Simulation summary

α-VO(SO4) by r2SCAN => computed minimum direct band gap 1.58 eV
Ba2Gd2Co6B6Br (P4/nmm) by r2SCAN (remark: the magnetic order is undecided) => max. atomic moment 7.05 Bohr magnetons, magnetization 0.00 T, magnitude of the spin polarization at the Fermi level 0.00 %, energy gain of the FM state over the most stable alternative spin configuration -9 meV per magnetic atom
luzonite Ga3AlAs4 by r2SCAN => crystal density 4.88 g/cc, energy above the convex hull of competing phases 3 meV per atom, cohesive energy per atom 3.44 eV/atom
TbCu2Al (Fm-3m), face: (1 0 0) by PBEsol, with faces that a learned potential relaxed and DFT didn't => formation energy of a 5 nm nanoparticle from MLIP-relaxed slabs (no DFT relaxation) -0.159 eV/atom
Ca3Al2As4 (C2/c) by r2SCAN+rVV10 => net spin moment 0.00 μB per atom
Mg20Sb13 (C2/m) by r2SCAN+rVV10 => crystal density 3.62 g/cc, energy above the convex hull of competing phases 103 meV per atom, cohesive energy per atom 2.58 eV/atom, Fermi-level density of states 0.19 per eV per atom
ThCu2Si2 (I4/mmm) by r2SCAN => net spin moment 0.00 μB per atom
Sn3GeS8 (P-3m1), (0001) surface by HSE06, as a correction to r2SCAN+rVV10 => ionization potential from the HSE06 hybrid functional 7.24 eV, HSE06 electron affinity 5.28 eV
Mn3MoN4 (P-43m) by r2SCAN => crystal density 5.37 g/cc, cohesive energy per atom 4.90 eV/atom
K18Ni10Sn11O40 (P1) by r2SCAN+U => computed minimum direct band gap 2.95 eV, computed fundamental gap including spin–orbit effects 2.81 eV
Li2MgHf2N4 (P6_3/mmc) by r2SCAN => volume 10.6 Å3/atom
YHfN2 (P4/mmm) by r2SCAN => E_f -1.87 eV/atom
Cu4TiTe4 (I-42m), H interstitial (H_i) by the study of a defect (r2SCAN, against HSE06's band edges) => defect formation enthalpy at mid-gap E_F under the growth conditions most favourable to the defect 1.83 eV
GdAg24InAl6F48 (P1) by r2SCAN => E_f -2.23 eV/atom
Ni5Zn3Ga2 (R-3m) by r2SCAN => volume 11.7 Å3/atom
PbBiCuO2Te(001) (P4/nmm) by r2SCAN+rVV10 => specific surface energy 0.21 J/m^2
Ti2Be3Ga(10-13) (P6_3/mmc) by r2SCAN => specific surface energy 2.21 J/m^2
WMoTeSe3 (Cm) by HSE06 => computed minimum direct band gap 1.19 eV, computed fundamental gap including spin–orbit effects 0.90 eV, crystal density 7.38 g/cc, energy above the convex hull of competing phases 27 meV per atom
Sr5V3O13 (P6_3/m) by r2SCAN+U => shear elastic modulus 32 GPa, E 84 GPa
PbPr6O4(PO4)4 (P-1) by HSE06 => static dielectric constant 24.4
Ta2CP (P6_3/mmc) by r2SCAN => net spin moment 0.00 μB per atom
Y2O(SeO3)2 (I4/m) by r2SCAN => shear elastic modulus 14 GPa, E 34 GPa
Co3Ir3Al2(102) (P4/mmm) by r2SCAN => specific surface energy 2.56 J/m^2
CsNb16Si4Te16 (I4/m) by r2SCAN+rVV10 => B_0 28 GPa
ScHfPt2 (Fm-3m) by r2SCAN => E_f -1.16 eV/atom
K9BaO(CN2)4F (P2) by r2SCAN => B_0 34 GPa
GeSe2 (P4_2/nmc) by r2SCAN+rVV10 => E_f -0.27 eV/atom; vs observed: GeSe2 (phase not stated): formation enthalpy -90 kJ/mol, or -0.311 eV/atom (298 K)
KSc3O4 (R-3m) by r2SCAN => net spin moment 0.00 μB per atom
K8Hg2In5VTe16 (P-42m) by r2SCAN+rVV10 => crystal density 5.23 g/cc, energy above the convex hull of competing phases 38 meV per atom, cohesive energy per atom 2.88 eV/atom
CdSiP2 (I-42d), neutral Cd vacancy by r2SCAN with the RPA's correction => Cd vacancy formation energy with RPA correction 3.38 eV
BaAc9Ge2Se8 (P4/nmm) by r2SCAN => crystal density 7.49 g/cc, energy above the convex hull of competing phases 4 meV per atom, cohesive energy per atom 5.08 eV/atom, Fermi-level density of states 0.35 per eV per atom
LiSrSc2Zn6(0001) (R3m) by r2SCAN+rVV10 => specific surface energy 0.39 J/m^2